formula; symmetry; system; method; remark; result
the reaction Ni(tmeda)Cl* → Ni(tmeda)* + Cl* on Ni-terminated δ-Ni2Si(100) (axes b < a < c); -; tmeda: tetramethylethylenediamine; RPBE//rev-vdW-DF2; the top lies below the separated reactants or products; E_TS − E_IS, with the adsorbed reactant as initial state -0.03 eV
ZrO2, tetragonal, S.G. P42/nmc, N on 3.12% of anion sites, compensating O vacancies on 1.56% of O sites; -; Zr32O61N2 cell, energetically most favorable orientation of this phase when held to the polar phase's (111) plane at +2% equibiaxial strain; DFT (PBEsol); "not checked against measurements; the tetragonal cell is distorted, and is tetragonal only on average"; mean electronic dielectric constant 5.60
CeO2 (ceria); Fm-3m; CaF2-type, under uniaxial tensile stress along [110]; r2SCAN meta-GGA; past the first instability in r2SCAN; "strain perpendicular to both the pulling direction and [001] at 30% axial extension -8.7 %; strain perpendicular to both the pulling direction and [001] at 32.5% axial extension -8.9 %; strain perpendicular to both the pulling direction and [001] at 35% axial extension -9.2 %"
the aqueous oxidation of the Si-Si bond of SiH2(SiH3)-SiH3 (a cluster model of silicon) by H2O2; -; 3 further explicit waters, etchant at 1 mol/L, multistep oxidation; r2SCAN-D4/SMD//B3LYP-D4; this method missed its lab check; "Gibbs energy change ΔG for forming the prereaction complex from the separated reactants at 25 °C 30.7 kJ/mol; relative Gibbs free energy of TS1 (Si-O bond forming and 2 H transfers, 25 °C, separated reactants set to zero) 95.1 kJ/mol; Gibbs energy of the uncleaved intermediate referenced to infinitely separated reactants at 25 °C 93.5 kJ/mol; Gibbs free energy of TS2 (Si–O formation, Si–Si and O–O cleavage, H transfer) relative to the separated reactants at 25 °C 87.0 kJ/mol; relative free energy of the product complex (PC) at 25 °C, with the sum of the isolated reactants set to zero -450.4 kJ/mol"